Calculated properties

formula  symmetry  case  experiment  functional  remark  result
tetragonal Dy₅Au₂Sb  No. 140  -  -  r2SCAN  -  main component Vzz of the EFG tensor at Au -16.0 ×10²¹ V/m²; EFG asymmetry parameter η at the Au site 0.75; absolute value of the nuclear quadrupole coupling constant of gold 211 MHz; highest-frequency Au NQR line 115 MHz
orthorhombic zinc monoantimonide  No. 61  -  formation enthalpy = -14.6 kJ/mol  optB88-vdW  -  heat of formation 0.0 eV atom⁻¹
orthorhombic HfFe₆Ga₆  No. 71  -  -  r2SCAN with spin–orbit coupling  -  magneto-crystalline anisotropy energy density K_MCA 0.44 MJ/m³; magnetic anisotropy ΔE 0.083 meV per magnetic atom; μ₀H_K 1.2 T; magnetic hardness parameter κ 0.83; theoretical maximum energy product 160 kJ/m³
zircon ScVO4  -  samarium replacing scandium, defect formation energy minimized over growth conditions  -  r2SCAN with HSE06 band edges  further charges may be stable  E_f(q = 0, EF = E_VBM) 0.51 eV
half-Heusler TbNiSb  F-43m  -  -  GW (G0W0 from r2SCAN)  4f levels left out  calculated smallest direct band-gap energy Eg,dir 1.45 eV; calculated band gap with SOC 0.57 eV; calculated min. direct gap (incl. SOC) 1.37 eV
cubic Bi₃Ga₅O₁₂  No. 230  native Ga interstitial (Gaᵢ), under the most favorable growth conditions for the defect  -  r2SCAN with HSE06 band edges  further charges may be stable  E_f(q = +2, EF = E_VBM) 0.53 eV
rhombohedral Ba₂PtZn₆Al  No. 166  -  -  r2SCAN  -  main component Vzz of the EFG tensor at Pt 5.42 ×10²¹ V/m²; EFG asymmetry parameter η at the Pt site 0.02
MnCoIrGa  F-43m  193Ir Mössbauer spectrum  -  r2SCAN  -  Ir quadrupole splitting 0.66 mm/s; main component Vzz of the EFG tensor at Ir 4.27 ×10²¹ V/m²; EFG asymmetry parameter η at the Ir site 0.00
tetragonal BaAuGa₂Ge  No. 107  -  -  r2SCAN  -  absolute value of the nuclear quadrupole coupling constant of gold 72.5 MHz; highest-frequency Au NQR line 36.3 MHz
cubic K₂AmTeO₆  No. 225  -  -  r2SCAN  -  total magnetic moment per atom 0.5 μB/atom
rhombohedral BaHg(SeO₃)₂  No. 148  -  -  r2SCAN  -  main component Vzz of the EFG tensor at Hg -4.35 ×10²¹ V/m²; EFG asymmetry parameter η at the Hg site 0.00
Ca3Au2Zn3  Cmcm  -  -  r2SCAN  -  main component Vzz of the EFG tensor at Au 11.7 ×10²¹ V/m²; EFG asymmetry parameter η at the Au site 0.72; absolute value of the nuclear quadrupole coupling constant of gold 155 MHz; highest-frequency Au NQR line 83.8 MHz